Simulation summary

rhombohedral AlScInLuO6 (R3) | DFT-LDA (remark: doubtful: it includes the strain energy of another functional's geometry) | energy relative to the composition-weighted average of Lu2ScAlO6 and In2ScAlO6 in their R3 forms: 0.299 meV/atom